DFT results

## transition state in the aqueous cleavage of the B-F bond of [BF3-F]⁻ by acid hydrolysis with H3O⁺, 3 further explicit waters, etchant at 1 mol/L, direct path with no adduct; at this point: B-O forms, B-F breaks and 2 H transfers
ωB97M-V/SMD//B3LYP-D4 results
B-F Wiberg bond order (bond to the leaving group): 0.14
intrinsic atomic orbital charge on the central B: 1.16 e
intrinsic atomic orbital charge on the leaving F: -0.54 e
B-O Wiberg bond order (forming bond): 0.10